{"formula": "interstitial Cl in amorphous InGaZnO4 of low density (4.75 g/cm³)", "case": "mean over sites", "xc": "r2SCAN + transition-state theory", "remark": "a learned potential made the glass; not checked against measurements; a lower hop is often missed; one hop doesn't show how mobile it is", "decimal logarithm of the per-second rate for Cl hopping to another site over the lowest barrier, charge -1, at 100 °C": 1.9, "decimal logarithm of the per-second rate for Cl hopping to another site over the lowest barrier, charge -1, at 250 °C": 4.8, "decimal logarithm of the per-second rate for Cl hopping to another site over the lowest barrier, charge -1, at 400 °C": 6.5}
{"formula": "oxygen vacancy in amorphous Ga–Sn–O (Ga:Sn = 1:1)", "case": "mean value over the sites", "xc": "HISS + transition-state theory with r2SCAN prefactors", "remark": "a learned potential made the glass; not checked against measurements", "log10 rate constant (s⁻¹) at 100 °C for the lowest-barrier vacancy migration step, q = +2": 2.0, "log10 rate constant (s⁻¹) at 250 °C for the lowest-barrier vacancy migration step, q = +2": 5.1, "log10 rate constant (s⁻¹) at 400 °C for the lowest-barrier vacancy migration step, q = +2": 6.9}
{"formula": "O interstitial in amorphous In-Zn-O (In:Zn = 1:1)", "case": "mean value over the sites", "xc": "HSE06 + transition-state theory with r2SCAN prefactors", "remark": "a learned potential made the glass; not checked against measurements; it may sooner change its charge at most sites; a lower hop is often missed", "log10(rate/s⁻¹) of the lowest-barrier onward hop of the spare oxide ion, q = -2, T = 100 °C": 2.6, "log10(rate/s⁻¹) of the lowest-barrier onward hop of the spare oxide ion, q = -2, T = 250 °C": 5.6, "log10(rate/s⁻¹) of the lowest-barrier onward hop of the spare oxide ion, q = -2, T = 400 °C": 7.2}
{"formula": "oxygen vacancy in amorphous Sn–Zn–O (Sn:Zn = 1:1)", "case": "mean value over the sites", "xc": "DD-PBE0 + transition-state theory with r2SCAN prefactors", "remark": "a learned potential made the glass; not checked against measurements; in r2SCAN it would probably ionise first at most sites; a larger cell would probably lower r2SCAN's barrier at most sites", "log10 rate constant (s⁻¹) at 100 °C for the lowest-barrier vacancy migration step, q = 0": -8.2, "log10 rate constant (s⁻¹) at 250 °C for the lowest-barrier vacancy migration step, q = 0": -2.0, "log10 rate constant (s⁻¹) at 400 °C for the lowest-barrier vacancy migration step, q = 0": 1.5}
{"formula": "Cl_i defect in amorphous In-Ga-Zn oxide, cation ratio In:Ga:Zn = 4:1:1", "case": "mean value over the sites", "xc": "HISS + transition-state theory with r2SCAN prefactors", "remark": "a learned potential made the glass; not checked against measurements; a lower hop is often missed; one hop doesn't show how mobile it is", "decimal logarithm of the per-second rate for Cl hopping to another site over the lowest barrier, charge -1, at 100 °C": -9.8, "decimal logarithm of the per-second rate for Cl hopping to another site over the lowest barrier, charge -1, at 250 °C": -3.1, "decimal logarithm of the per-second rate for Cl hopping to another site over the lowest barrier, charge -1, at 400 °C": 0.5}
{"formula": "interstitial H in amorphous In-Sn-Zn oxide (In:Sn:Zn = 3:1:2)", "case": "mean over sites", "xc": "DD-PBE0 + transition-state theory with r2SCAN prefactors", "remark": "a learned potential made the glass; not checked against measurements; in r2SCAN it would probably ionise first at some sites; a larger cell would probably lower r2SCAN's barrier at some sites; leaves out hops that are too fast for the theory, which lowers the mean", "log10 of the hop rate (s⁻¹) for the lowest-barrier H jump between metal atoms, charge state -1, 400 °C": 7.1}
{"formula": "interstitial H in amorphous In-Ga-Zn oxide (In:Ga:Zn = 10:1:1)", "case": "mean over sites", "xc": "HISS + transition-state theory with r2SCAN prefactors", "remark": "a learned potential made the glass; not checked against measurements", "log10(rate/s⁻¹) at T = 100 °C, Grotthuss-type proton hop from O to O with the lowest barrier, charge +1": 3.2}
{"formula": "H_i defect in amorphous In-Hf-Zn oxide, cation ratio In:Hf:Zn = 3:1:2", "case": "mean value over the sites", "xc": "HSE06 (relaxed in HSE06) + transition-state theory with r2SCAN prefactors", "remark": "a learned potential made the glass; not checked against measurements", "log10(rate/s⁻¹) at T = 100 °C, Grotthuss-type proton hop from O to O with the lowest barrier, charge +1": 5.2, "log10(rate/s⁻¹) at T = 250 °C, Grotthuss-type proton hop from O to O with the lowest barrier, charge +1": 7.4}
{"formula": "vacant O site in amorphous In–Si–Zn oxide (In:Si:Zn = 3:1:2)", "case": "mean value over the sites", "xc": "HSE06 + transition-state theory with r2SCAN prefactors", "remark": "a learned potential made the glass; not checked against measurements", "log10 rate constant (s⁻¹) at 100 °C for the lowest-barrier vacancy migration step, q = +2": 3.3, "log10 rate constant (s⁻¹) at 250 °C for the lowest-barrier vacancy migration step, q = +2": 6.2, "log10 rate constant (s⁻¹) at 400 °C for the lowest-barrier vacancy migration step, q = +2": 7.7}
{"formula": "two H trapped at one O vacancy in amorphous In–Ga–Zn–O with an In:Ga:Zn cation ratio of 1:3:2", "case": "mean value over the sites", "xc": "HSE06 + transition-state theory with r2SCAN prefactors", "remark": "a learned potential made the glass; not checked against measurements; leaves out hops that are too fast for the theory, which lowers the mean", "log10 of the hop rate (s⁻¹) for the lowest-barrier H jump between metal atoms, charge state 0, 250 °C": 6.4, "log10 of the hop rate (s⁻¹) for the lowest-barrier H jump between metal atoms, charge state 0, 400 °C": 7.9}
{"formula": "O interstitial in amorphous Ga-Zn-O (Ga:Zn = 1:5)", "case": "mean value over the sites", "xc": "HISS + transition-state theory with r2SCAN prefactors", "remark": "a learned potential made the glass; not checked against measurements; it may sooner change its charge at most sites; a lower hop is often missed", "log10 ν for the lowest-barrier O–O bond handover to another pair of O, ν in s⁻¹, q = 0, at 100 °C": -11.7, "log10 ν for the lowest-barrier O–O bond handover to another pair of O, ν in s⁻¹, q = 0, at 250 °C": -4.6, "log10 ν for the lowest-barrier O–O bond handover to another pair of O, ν in s⁻¹, q = 0, at 400 °C": -0.6}
{"formula": "an interstitial N2 molecule in amorphous Ga-Zn oxide (Ga:Zn = 1:1)", "case": "mean over sites beside voids", "xc": "HISS + transition-state theory with r2SCAN prefactors", "remark": "a learned potential made the glass; not checked against measurements; a lower hop is often missed; one hop doesn't show how mobile it is", "common logarithm of the N2 jump rate over the lowest barrier, per second, 100 °C, charge state 0": -9.7, "common logarithm of the N2 jump rate over the lowest barrier, per second, 250 °C, charge state 0": -3.5, "common logarithm of the N2 jump rate over the lowest barrier, per second, 400 °C, charge state 0": 0.0}
{"formula": "interstitial H in amorphous In-Al-Zn oxide (In:Al:Zn = 3:1:2)", "case": "mean over sites", "xc": "DD-PBE0 + transition-state theory with r2SCAN prefactors", "remark": "a learned potential made the glass; not checked against measurements; leaves out hops that are too fast for the theory, which lowers the mean", "log10(rate/s⁻¹) at T = 100 °C, Grotthuss-type proton hop from O to O with the lowest barrier, charge +1": 4.2, "log10(rate/s⁻¹) at T = 250 °C, Grotthuss-type proton hop from O to O with the lowest barrier, charge +1": 6.7, "log10(rate/s⁻¹) at T = 400 °C, Grotthuss-type proton hop from O to O with the lowest barrier, charge +1": 8.2}
{"formula": "interstitial H in amorphous In-Sn-Zn oxide (In:Sn:Zn = 4:1:1)", "case": "mean over sites", "xc": "DD-PBE0 + transition-state theory with r2SCAN prefactors", "remark": "a learned potential made the glass; not checked against measurements; leaves out hops that are too fast for the theory, which lowers the mean", "log10(rate/s⁻¹) at T = 400 °C, Grotthuss-type proton hop from O to O with the lowest barrier, charge +1": 9.1}
{"formula": "H interstitial in amorphous In-Si-O (In:Si = 5:1)", "case": "mean value over the sites", "xc": "r2SCAN + transition-state theory", "remark": "a learned potential made the glass; not checked against measurements", "log10(rate/s⁻¹) at T = 100 °C, Grotthuss-type proton hop from O to O with the lowest barrier, charge +1": 5.1, "log10(rate/s⁻¹) at T = 250 °C, Grotthuss-type proton hop from O to O with the lowest barrier, charge +1": 7.4, "log10(rate/s⁻¹) at T = 400 °C, Grotthuss-type proton hop from O to O with the lowest barrier, charge +1": 8.7}
{"formula": "an O vacancy holding one H in amorphous In2O3 (in cells of 150 atoms)", "case": "mean over sites", "xc": "HSE06 (relaxed in HSE06) + transition-state theory with r2SCAN prefactors", "remark": "a learned potential made the glass; not checked against measurements; only 5 of 12 sites gave a value; in r2SCAN it would probably ionise first at some sites", "log₁₀ Γ (Γ in s⁻¹), minimum-barrier hop from metal-bonded H to hydroxyl, charge +1, T = 100 °C": 0.0, "log₁₀ Γ (Γ in s⁻¹), minimum-barrier hop from metal-bonded H to hydroxyl, charge +1, T = 250 °C": 3.8, "log₁₀ Γ (Γ in s⁻¹), minimum-barrier hop from metal-bonded H to hydroxyl, charge +1, T = 400 °C": 6.0}
{"formula": "Cl_i defect in amorphous In-Ga-Zn oxide, cation ratio In:Ga:Zn = 2:2:1", "case": "mean value over the sites", "xc": "HISS + transition-state theory with r2SCAN prefactors", "remark": "a learned potential made the glass; not checked against measurements; a lower hop is often missed; one hop doesn't show how mobile it is", "decimal logarithm of the per-second rate for Cl hopping to another site over the lowest barrier, charge -1, at 100 °C": -7.5, "decimal logarithm of the per-second rate for Cl hopping to another site over the lowest barrier, charge -1, at 250 °C": -1.8, "decimal logarithm of the per-second rate for Cl hopping to another site over the lowest barrier, charge -1, at 400 °C": 1.4}
{"formula": "an O vacancy in amorphous In-Ta oxide (In:Ta = 5:1)", "case": "mean over sites", "xc": "HSE06 + transition-state theory with r2SCAN prefactors", "remark": "a learned potential made the glass; not checked against measurements; leaves out hops that are too fast for the theory, which lowers the mean", "log10 rate constant (s⁻¹) at 100 °C for the lowest-barrier vacancy migration step, q = +2": 3.7, "log10 rate constant (s⁻¹) at 250 °C for the lowest-barrier vacancy migration step, q = +2": 6.4, "log10 rate constant (s⁻¹) at 400 °C for the lowest-barrier vacancy migration step, q = +2": 7.3}
{"formula": "vacant O site in amorphous In–Ga–Zn oxide (In:Ga:Zn = 1:4:1)", "case": "mean value over the sites", "xc": "HSE06 + transition-state theory with r2SCAN prefactors", "remark": "a learned potential made the glass; not checked against measurements", "log10 rate constant (s⁻¹) at 100 °C for the lowest-barrier vacancy migration step, q = +2": 4.0, "log10 rate constant (s⁻¹) at 250 °C for the lowest-barrier vacancy migration step, q = +2": 6.7, "log10 rate constant (s⁻¹) at 400 °C for the lowest-barrier vacancy migration step, q = +2": 8.1}
{"formula": "an O vacancy in amorphous In-Ti oxide (In:Ti = 5:1)", "case": "mean over sites", "xc": "HISS + transition-state theory with r2SCAN prefactors", "remark": "a learned potential made the glass; not checked against measurements; leaves out hops that are too fast for the theory, which lowers the mean", "log10 rate constant (s⁻¹) at 400 °C for the lowest-barrier vacancy migration step, q = +2": 8.3}
{"formula": "H interstitial in amorphous Sn-Zn-O (Sn:Zn = 1:2)", "case": "mean value over the sites", "xc": "HSE06 (relaxed in HSE06) + transition-state theory with r2SCAN prefactors", "remark": "a learned potential made the glass; not checked against measurements; only 6 of 18 sites gave a value; in r2SCAN it would probably ionise first at some sites", "log₁₀ Γ (Γ in s⁻¹), minimum-barrier hop from metal-bonded H to hydroxyl, charge -1, T = 100 °C": 3.1, "log₁₀ Γ (Γ in s⁻¹), minimum-barrier hop from metal-bonded H to hydroxyl, charge -1, T = 250 °C": 6.1, "log₁₀ Γ (Γ in s⁻¹), minimum-barrier hop from metal-bonded H to hydroxyl, charge -1, T = 400 °C": 7.7}
{"formula": "an interstitial N2 molecule in amorphous In-Ga-Zn oxide (In:Ga:Zn = 1:1:2)", "case": "mean over sites beside voids", "xc": "HSE06 + transition-state theory with r2SCAN prefactors", "remark": "a learned potential made the glass; not checked against measurements; a lower hop is often missed; one hop doesn't show how mobile it is", "common logarithm of the N2 jump rate over the lowest barrier, per second, 100 °C, charge state 0": -14.0, "common logarithm of the N2 jump rate over the lowest barrier, per second, 250 °C, charge state 0": -6.3, "common logarithm of the N2 jump rate over the lowest barrier, per second, 400 °C, charge state 0": -2.1}
{"formula": "H interstitial in amorphous In-Sn-O (In:Sn = 9:1)", "case": "mean value over the sites", "xc": "DD-PBE0 + transition-state theory with r2SCAN prefactors", "remark": "a learned potential made the glass; not checked against measurements", "log10(rate/s⁻¹) at T = 100 °C, Grotthuss-type proton hop from O to O with the lowest barrier, charge +1": 6.1, "log10(rate/s⁻¹) at T = 250 °C, Grotthuss-type proton hop from O to O with the lowest barrier, charge +1": 8.0, "log10(rate/s⁻¹) at T = 400 °C, Grotthuss-type proton hop from O to O with the lowest barrier, charge +1": 9.1}
{"formula": "O vacancy that has trapped two H in amorphous In–Ga oxide of composition In:Ga = 1:1", "case": "mean value over the sites", "xc": "HSE06 + transition-state theory with r2SCAN prefactors", "remark": "a learned potential made the glass; not checked against measurements", "log10 hop frequency per second over the lowest barrier taking two H bonded to metals to one H bonded to a metal plus a hydroxyl, charge 0, 100 °C": -3.2, "log10 hop frequency per second over the lowest barrier taking two H bonded to metals to one H bonded to a metal plus a hydroxyl, charge 0, 250 °C": 1.4}
{"formula": "an O vacancy in amorphous In-Zn oxide (In:Zn = 2:1)", "case": "mean over sites", "xc": "HSE06 (relaxed in HSE06) + transition-state theory with r2SCAN prefactors", "remark": "a learned potential made the glass; not checked against measurements", "log10 rate constant (s⁻¹) at 100 °C for the lowest-barrier vacancy migration step, q = +2": 4.1, "log10 rate constant (s⁻¹) at 250 °C for the lowest-barrier vacancy migration step, q = +2": 6.6}